Computed values

TiO2:Ga,W (rutile, 2 Ga_Ti + 1 W_Ti in 8 f.u.), space group C2, lowest-energy configuration sampled, fully relaxed at zero pressure, a ≤ b in the parent rutile frame | r2SCAN+rVV10 (remark: not checked against measurements; functionals disagree on whether it's polar; undoped rutile TiO2 comes out much too soft; includes local shifts around the defects) | average polar displacement of Ti along a: 0.018 Å | average Ti polar off-centering along b: 0.018 Å | c component of the average Ti polar displacement: 0.000 Å
surface reaction BH2N(C(CH3)(NCH3))(CH3)(ads) → BHN(C(CH3)(NCH3))(CH3)(ads) + H(ads) on Ni(111) | RPBE//rev-vdW-DF2 | barrier height from the adsorbed reactant to the transition state: 0.00 eV | saddle-point energy with respect to the gaseous reactant: -0.51 eV